First-principles data

DFT (PBEsol) run on Sc2Cu2Bi (space group P4/mbm), neutral Bi vacancy, 30-atom cell, from the pure elements finished: defect formation energy = 2.7 eV
DFT (PBEsol) run on Pt2Ag3 (space group I4/mmm), (101) surface, 8.3 Å film finished: E_surf = 1.5 J/m2
LAK run on BeAg2SiTe2Se2 (space group C2, monoclinic) finished: optical absorption threshold at 10 per micron = 2.552 eV, reflectance at 589 nm = 26.58 %, n(589 nm) = 3.125, extinction coefficient at 589 nm = 0.104, n(193 nm) = 1.999, extinction coefficient at 193 nm = 1.797
PBEsol+DMFT run on ordered Fe2CoSn0.5Si0.5 (space group P-4m2, tetragonal), Ge_{Sn} center, 25% Ge doping finished: long-time d-shell moment in the paramagnet (maximum over sites) = 2.503 μ_B, maximum instantaneous local moment of a d shell = 2.711 μ_B
DFT (PBEsol) run on BeCd2O3 (space group Cmc2_1, orthorhombic), (110) surface, thickness t = 5.0 Å finished: VBM depth below vacuum = 5.5 eV
hybrid DFT (HSE06) run on Zr3Pd2Zn (space group P4mm, tetragonal), neutral v_{Pd} center (14-fold site), 24-atom supercell, referenced to the pure elements (remark: doubtful: it includes the strain energy of another functional's geometry) finished: defect formation energy = 2.4 eV
HISS+SOC run on InSnSb (space group P3m1), (11-20) surface, 8.6 Å film finished: calculated band gap E_g = 0.0 eV
hybrid DFT (HSE06) run on Au5In2 (space group C2/c, monoclinic), (001) surface, thickness t = 11.3 Å finished: D(E) averaged from about 0.2 eV below to about 0.2 eV above E_F = 0.268 states/eV per atom
DFT (r2SCAN) run on Ba5Cr5O14 (space group P-3m1, trigonal), Mo_{Cr} center (site 3 of 3), substitution level 1/5 (remark: not the ground state) finished: maximum site-projected spin moment = 2.534 μ_B
DFT (r2SCAN) run on Ti2CuAu3 (space group P4mm, tetragonal) finished: D(E) averaged from about 0.4 eV below to about 0.4 eV above E_F = 0.506 states/eV per atom, degree of spin polarisation around E_F = 39.15 %, maximum site-projected spin moment = 0.455 μ_B
HSE12s run on InS (indium monosulfide), Sn_{In} center in a sheet, substitution level 1/18 (remark: doubtful) finished: net spin magnetization integrated over the cell = 1 μ_B
DFT (r2SCAN) run on Ca2Pt3InGa4 (space group C222, orthorhombic) finished: a-axis lattice constant = 5.965 Å, cell length b = 5.982 Å, lattice constant c = 10.96 Å